First-principles data

LDA run on CaMgF4 (calcium magnesium fluoride), (001)-oriented film, about 8 Å thick (on the ordered crystal's own axes) finished: ionization energy = 7.86 eV
BEEF-vdW run on CdHg4Se2S3 [C2, No. 5] finished: energy of mixing from CdHg4Se5 and CdHg4S5 in the I-4 structure = 4.673 meV/atom
PET-MAD-S 1.6 (machine-learned potential) run on Li2RaGeSe4 [I-42m, No. 121] (remark: without LO-TO splitting) finished: highest zone-center phonon = 271 cm⁻¹
PBEsol run on KPtF6 (potassium platinum fluoride) [R-3, No. 148], (11-20)-oriented surface, 3.7 Å film finished: work function = 8.01 eV
r²SCAN run on Ba2FeBiO6 (barium iron bismuth oxide) [Fm-3m, No. 225], (110)-oriented surface, 11.7 Å film (remark: not the ground state) finished: work function = 4.76 eV
LDA run on ZrS2I2 [C2/m, No. 12], freestanding sheet, 2 layers finished: electron affinity = 4.73 eV
TM run on BaCu2Al [C2/m] (remark: doubtful) finished: density of states within about 0.4 eV of the Fermi level = 0.614 states/eV per atom
r²SCAN run on La2Y2Hf3 [Amm2] finished: volume = 28.7 Å³ per atom